arsenic vacancy near the Al2O3/In0.5Ga0.5As(110) interface, 5.0 Å from interface 1 toward the In0.5Ga0.5As bulk, top (110) In0.5Ga0.5As/Al2O3 boundary, bonds to 2 Ga + 2 In / DFT-r2SCAN (remark: one site in one model; shallow levels aren't counted; includes a wider rearrangement of the stack) / stable charge across the gap of In0.5Ga0.5As: 1 e